Compound  Space group  System  Functional  Remark  Directionally averaged κL at 300 K from the r2SCAN+U phonon BTE with one element's mass altered [W/m·K]  Maximum directional κ_lat at T = 300 K from the phonon BTE with r²SCAN+U force constants and an artificial mass for one element [W/m·K]  Lattice thermal conductivity along the least conductive direction at 300 K (BTE, r2SCAN+U, atomic mass of one element modified) [W/m·K]  Ratio of κph in the most conductive direction to that in the least conductive at 300 K with one element assigned a different mass (BTE, r2SCAN with Hubbard U)  Average κL without isotope scattering at 300 K (r2SCAN+U BTE, one element's mass changed) [W/m·K]  r²SCAN+U phonon BTE thermal conductivity in the a direction at 300 K with a modified mass for one atomic species [W/m·K]
trigonal lead manganese oxide PbMn2O6  #162  temperature: 300, mass of: Pb, mass: 55.0  Boltzmann equation in r2SCAN+U, with Pb's mass set to 55  without scattering by spins  23.55  25.88  18.89  1.37  23.59  25.88